DFT results

## wurtzite MgSe, 180° domain wall, (21-30) wall plane, kinked IDB*, kink spacing 2½ cells, migrating by kink motion, +3% biaxial strain perpendicular to the polar axis
DFT-PBEsol results
remark: not checked against measurements
E_DW: 60.7 mJ/m²
domain-wall migration barrier per unit area: 37.4 mJ/m²
polarization change across the domain wall: 87.7 μC/cm2

## β-Si3N4(0001) with 6.0 F and 6.0 NH per nm², after adsorbing 1.3 HF per nm², 1.50 nm² cell
r²SCAN+rVV10 results
remark: a rebuilt layer, which a real surface needn't reach; from a provisional projection
mean ICOHP per H–N bond, added H with 1 N neighbours: -8.94 eV
mean ICOBI per H–N bond, added H with 1 N neighbors: 0.85

## acid hydrolysis of the Si–N bond in the silicon nitride cluster model Si(NH2)2F-NHSiH3 by H3O⁺ in aqueous solution, 1 further explicit water, etchant at 1 mol/L, associative path
ωB97M-V/SMD//B3LYP-D4 results
remark: this method missed its lab check; with so few waters the separated reactants lie too high, so the etchant seems too reactive
electronic energy of the third intermediate (an adduct) with respect to the isolated reactants: -205.8 kJ/mol
electronic energy of the fourth transition structure (breaking of the Si–N bond) measured from the reactants at infinite separation: -172.8 kJ/mol
electronic energy change from the isolated reactants to the product complex: -206.7 kJ/mol

## amorphous In-Ga-Zn oxide (In:Ga:Zn = 2:3:1), O atom (neighbours Ga at 1.88 Å (which has 5 O), Ga at 1.89 Å (4 O), Zn at 2.10 Å (4 O), Zn at 2.12 Å (6 O)), defect-free, quenched sample 1
r²SCAN ΔSCF results
remark: not checked against measurements; a learned potential made the glass
XPS chemical shift ΔE_b of the O 1s level relative to its mean in the defect-free film: -0.09 eV